{"compound": "Ti5Sn3O", "space_group": "#193", "method": "r2SCAN meta-GGA", "magnetic moment [μB per atom]": 0.00}
{"compound": "SrMg2N2", "space_group": "#164", "method": "r²SCAN+rVV10", "magnetic moment [μB per atom]": 0.00}
{"compound": "Y4Pd3Pb4", "space_group": "#146", "method": "r2SCAN meta-GGA", "magnetic moment [μB per atom]": 0.00}
{"compound": "TcNi7", "space_group": "#225", "method": "OFR2", "magnetic moment [μB per atom]": 0.47}
{"compound": "La2B4O9", "space_group": "#2", "method": "r2SCAN meta-GGA", "magnetic moment [μB per atom]": 0.00}
{"compound": "Li4Ni3Co(PO4)4", "space_group": "#6", "method": "r²SCAN+U", "magnetic moment [μB per atom]": 0.04}
{"compound": "V3Te2", "space_group": "#139", "method": "r2SCAN meta-GGA", "remark": "the magnetic order is undecided", "magnetic moment [μB per atom]": 0.32}
{"compound": "Sr2Sn3O8", "space_group": "#186", "method": "r2SCAN meta-GGA", "magnetic moment [μB per atom]": 0.00}
{"compound": "Ca4PI5", "space_group": "#12", "method": "r2SCAN meta-GGA", "magnetic moment [μB per atom]": 0.00}
{"compound": "CsDyO2", "space_group": "P63/mmc", "method": "r²SCAN+rVV10", "remark": "4f moments left out", "magnetic moment [μB per atom]": 0.00}
{"compound": "fresnoite-type Cs2V3O8", "method": "r2SCAN meta-GGA", "remark": "the magnetic order is undecided", "magnetic moment [μB per atom]": 0.08}
{"compound": "Fe4Zn", "space_group": "Fmmm", "method": "r2SCAN meta-GGA", "remark": "the magnetic order is undecided", "magnetic moment [μB per atom]": 2.11}
{"compound": "Pd3CuH2", "space_group": "#65", "method": "r2SCAN meta-GGA", "magnetic moment [μB per atom]": 0.00}
{"compound": "Sr2CuTeO6", "space_group": "#87", "method": "r²SCAN+U", "magnetic moment [μB per atom]": 0.00}
{"compound": "Hf6Al7", "space_group": "#166", "method": "r2SCAN meta-GGA", "magnetic moment [μB per atom]": 0.00}
{"compound": "KLi2Sb", "space_group": "#59", "method": "r²SCAN+rVV10", "magnetic moment [μB per atom]": 0.00}